Calculated properties

## Cs₂SnCl₂At₂ (space group I4/mmm), P = 0.5 GPa
PET-MAD-S 1.6 (machine-learned potential) results
volume per atom: 42.6 Å3/atom

## ScAg₅ (space group C2/m), under biaxial strain of -1% in the (010) plane
r2SCAN meta-GGA results
longest Ag–neighbour distance in the first coordination sphere: 2.988 Å
out-of-plane strain normal to (010): 1.606 %

## Sr₂Pd₂Ag (space group Immm)
r2SCAN meta-GGA results
volume per atom: 24.4 Å3/atom

## V₂CrFe₉ (space group P4/mmm)
DFT (PBEsol) results
remark: doubtful: it relaxed to a cell whose proportions differ from the given one's by over 8%; without LO-TO splitting
maximum zone-center phonon frequency (no LO-TO splitting): 324 cm-1